Computed values

Calculations on monoclinic BaPS$_{4}$Tl (#11) with r2SCAN+rVV10 shifted to the HSE06 gap yield a 589 nm index of refraction with vibration direction approximately normal to (100) of 2.35, an index of refraction along b at a wavelength of 589 nm of 2.40 and an index of refraction at 589 nm for light polarized 8° from the c-axis of 2.41.